| Crystal | Space group | Case | Theory | Remark | Ionization potential (IP) [eV] |
|---|---|---|---|---|---|
| (010)-oriented BaN3Cl surface | P2_1/m, #11 | 8.9 Å thick | BEEF-vdW | - | 6.00 |
| (001)-oriented GeTe2 surface | C2/c, #15 | 17.2 Å thick | r²SCAN | - | 5.48 |
| (100)-oriented KMnCl3 surface | P4/mbm, #127 | 10.3 Å thick | BLYP | not the ground state | 5.07 |
| (010)-oriented Yb2OS2 surface | P2_1/c, #14 | 10.0 Å thick | GAM | 4f levels left out | 5.84 |
| ZrSn2S4Se2 | C2/m | sheet, 2 layers | r2SCAN+D3(BJ) | - | 6.61 |
| (100)-oriented ordered In0.4Ga0.2Al0.4Sb surface | I-4m2, #119 | 8.9 Å thick | GGA-PBEsol | - | 4.64 |
| NiCl2 | P6_3mc, #186 | nanosheet, 1-layer | LDA | - | 6.63 |
| (010)-oriented InAlTe3 surface | P2_1/c, #14 | 12.2 Å thick | LDA | - | 5.72 |
| (11-20)-oriented CdGaSbTe surface | R3m, #160 | 8.8 Å thick | r²SCAN | - | 5.18 |
| (100)-oriented FrNa2AsS4 surface | I-42m, #121 | 10.8 Å thick | r²SCAN | - | 5.68 |
| (010)-oriented MgCu2In2S5 surface | Cm, #8 | 3.9 Å thick | GGA-PBEsol | - | 5.29 |
| (100)-oriented TiGeO4 surface | C2/m, #12 | 4.7 Å thick | GGA-PBEsol | - | 6.24 |
| (100)-oriented VBiO3 surface | Pnma, #62 | 5.6 Å thick | r2SCAN+rVV10 | - | 3.86 |
| (100)-oriented MgZn2S2Te surface | Imm2, #44 | 10.0 Å thick | r2SCAN+D4 | - | 5.40 |
| (100)-oriented Li4CuNCl2 surface | Immm, #71 | 7.2 Å thick | r2SCAN+D3(BJ) | - | 3.36 |
| Mg2CoBr6 | P-31m, #162 | nanosheet, thickness of 2 layers | r2SCAN+rVV10 | - | 6.91 |
| Ge3SiC | Cm | (010) surface, 7.3 Å film | r²SCAN | - | 4.92 |
| ZrSn2Se6 | R-3, #148 | nanosheet, thickness of 2 layers | r2SCAN+D3(BJ) | - | 6.39 |
| Mg3BN3 | P4/mmm | (110) surface, 6.5 Å film | GGA-PBEsol | - | 3.92 |
| (001)-oriented Li9BiSb2 surface | Immm, #71 | 13.9 Å thick | LDA | - | 3.91 |
| TiS2I2 | C2/m | sheet, 1 layer | HSE06+D3 | - | 6.39 |
| (110)-oriented Sc4GeO8 surface | C2/m, #12 | 8.9 Å thick | r²SCAN | - | 5.66 |
| (101)-oriented BaInAlTe4 surface | P4/nbm, #125 | 8.1 Å thick | HSE | - | 5.70 |
| Na3CoO2 | P42/mnm | (100) surface, 9.3 Å film | r²SCAN | - | 2.47 |
| CrI3 | - | Cr-site Ti in a sheet, 1/8 substitution | mBEEF | - | 5.67 |
| (110)-oriented MgZrNi2Bi2 surface | I-42d, #122 | 4.4 Å thick | r2SCAN+rVV10 | - | 4.03 |
| (100)-oriented ordered In0.5Ga0.5S0.5Se0.5 surface | Pmn2_1, #31 | 7.7 Å thick | GGA-PBEsol | - | 5.74 |
| (11-20)-oriented BeZn4S5 surface | R3m, #160 | 7.4 Å thick | GGA-PBEsol | - | 6.15 |
| (11-20)-oriented ordered Mg0.2Zn0.8S0.8Te0.2 surface | R3m, #160 | 3.9 Å thick | r2SCAN+rVV10+SOC | - | 6.18 |
| (010)-oriented SrInClBr2 surface | P2_1/m, #11 | 11.8 Å thick | r²SCAN | - | 5.85 |
| In4HgSe3 | Pmn21 | (110) surface, 12.0 Å film | r²SCAN | - | 4.37 |
| GaAlS3 | Cmc21 | sheet, 2 layers | TASK | - | 7.01 |